crystal, case, theory, remark, ¹⁷O quadrupolar coupling constant C_Q [MHz]
amorphous InGaZnO4 generated with a cooling rate of 3 K/ps, "O atom (bonded to 1 In and 2 Ga; 3.98 Å from the defect) at an O vacancy (charge +2; the missing O was bonded to 2 In and 2 Ga; nearest metals Ga at 2.0 Å, Ga at 2.3 Å, In at 2.5 Å, In at 2.5 Å and Ga at 3.0 Å)", LAK on r²SCAN geometries, such values missed their lab check; a learned potential made the glass, 4.75